First-principles data

MACE-MPA-0+D3(BJ) (machine-learned potential) run on MgSn5O6 [Pm] (remark: without LO-TO splitting) finished: highest optical phonon frequency at Γ = 561 cm-1
DFT-HSE06 run on KInTe2 [I4/mcm], (101) surface, 11.1 Å film finished: electron affinity = 3.26 eV
DFT-PBEsol run on Co2NiSi6 [P-3m1], (10-10)-oriented surface, 6.5 Å slab finished: WF = 4.91 eV
HSE06@PBE run on In6Te3SeS2, sheet (remark: doubtful) finished: ionization potential = 6.03 eV
HSEsol run on ordered Al0.25In0.5Ga0.25Te0.25Se0.75 [Cm] finished: calculated energy band gap = 1.28 eV
DFT-PBE run on NbW3 [Cmmm], (010) surface, 6.7 Å film finished: WF = 4.90 eV
r²SCAN+SOC run on PbSiGe2 [R3m] finished: D(E) averaged from about 0.4 eV below to about 0.4 eV above EF = 0.142 states/eV per atom
DFT (LDA) run on HgTe, (110) film, about 12 Å thick, with S for the outermost Te finished: electron affinity = 5.36 eV